PBEsol run on TaNi4P2 (space group P42/mnm), (001) surface, 8.7 Å film finished: D(E) averaged from about 0.2 eV below to about 0.2 eV above EF = 0.735 states/eV per atom
vdW-DF-cx run on Au2Ag3 (space group I4/mmm), Ni substituting for Ag (next to 4 Ag and 8 Au), 1 in 15 finished: D(E) averaged from about 0.4 eV below to about 0.4 eV above EF = 0.338 states/eV per atom
N12 run on ScHfCu(100) (space group P4/nmm, No. 129), 6.3 Å film finished: specific surface energy = 1.87 J m⁻²
SevenNet-0 (machine-learned potential) run on Ba2TiRuO6 (space group Fm-3m, No. 225) finished: Voigt-Reuss-Hill Poisson ratio ν_VRH = 0.293, aggregate compressional wave velocity VP = 6.171 km/s, shear sound speed (polycrystalline) = 3.336 km/s, θD^el = 468.6 K
WC run on CsK3Te2Cl8I4 (space group P-4m2) (remark: doubtful: the cell and its end members may not have kept one structure) finished: energy of mixing ΔE_mix (reference states: Cs2TeCl4I2 and K2TeCl4I2, both in space group I4/mmm) = 1.960 meV/atom
rVV10 run on rhombohedral Bi2Se3 (space group R-3m), Ni substituting for Bi, 1 in 14 finished: maximum local spin moment = 0.686 μB
WC run on tetragonal lead(II) titanate, Rh_{Pb} defect, 1 in 8 finished: calculated widest DOS gap near the Fermi level EF = 1.381 eV, calculated occupied-unoccupied gap = 0.000 eV
r²SCAN+rVV10 run on Rb2CdCl2Br2 (space group I4/mmm), neutral Cu interstitial, 35-atom cell, from the pure elements finished: E_form = 2.44 eV
BEEF-vdW run on Y6BiSe5(010) (space group C2/m, No. 12), 12.3 Å film finished: electron work function = 3.13 eV
PBEsol run on BiRhBr6, V_{Bi}^{0} defect in a sheet, 32-atom cell finished: electron affinity (EA) = 6.30 eV
HSE06 run on Ni6InGaN (space group F-43m, No. 216) finished: D(E) averaged from about 0.4 eV below to about 0.4 eV above EF = 0.326 states/eV per atom
optB88-vdW run on Ta4AlGe (space group I422, No. 97), Ta_{Ge}^{0} defect, 24-atom cell finished: D(E) averaged from about 0.4 eV below to about 0.4 eV above EF = 0.716 states/eV per atom
PBEsol run on Sr2MnCu3As4 (space group P-4m2, No. 115), Sb_{As} defect (site 2 of 3), 1 in 16 (remark: not the ground state) finished: substitution energy = 0.53 eV
PBE0 run on cubic antiperovskite Sr3SnO, Ca_{Sr} defect, 1 in 24 finished: calculated widest DOS gap near the Fermi level EF = 0.722 eV, calculated occupied-unoccupied gap = 0.722 eV
HSE06 run on Mn2AlO6, (10-10) film, about 8 Å thick (on the ordered crystal's own axes), with Zn for the outermost Mn finished: magnetization M = 0.00 μB/atom
r²SCAN run on Sc5Ru4Ga (space group P4/mmm, No. 123), V_{Ru}^{0} defect (site 2 of 2), 40-atom cell, from the pure elements finished: E_form = 1.26 eV
r²SCAN+rVV10 run on ScCoP (space group Pnma), (010) surface, 5.6 Å film finished: D(E) averaged from about 0.2 eV below to about 0.2 eV above EF = 0.540 states/eV per atom
r²SCAN run on PtSbAs(100) (space group P21/c, No. 14), 12.5 Å film finished: electron work function = 4.88 eV
HSE06 run on Si4CGe3 (space group C2, No. 5), C_{i}^{0} defect, 64-atom cell finished: calculated widest DOS gap near the Fermi level EF = 0.733 eV, calculated occupied-unoccupied gap = 0.733 eV
SevenNet-0 (machine-learned potential) run on InClBr2 (space group C2, No. 5), Cl_{Br}^{0} defect (site 1 of 2), 32-atom cell, from the pure elements (remark: doubtful: it includes the strain energy of another functional's geometry) finished: E_form = -0.36 eV
HISS run on ruthenium triiodide (space group P-31m, No. 162) finished: maximum local spin moment = 0.942 μB
HSE06 run on LaRuSn3 (space group I4mm, No. 107) (remark: doubtful: it includes the strain energy of another functional's geometry) finished: ΔHf = -0.58 eV/atom
HSE06 run on LiCrSe2 (space group R-3m, No. 166) (remark: doubtful: it includes the strain energy of another functional's geometry) finished: ΔHf = -1.10 eV/atom
HISS run on K2Pt(110) (space group Fm-3m, No. 225), 10.6 Å film finished: calculated band gap Eg = 2.04 eV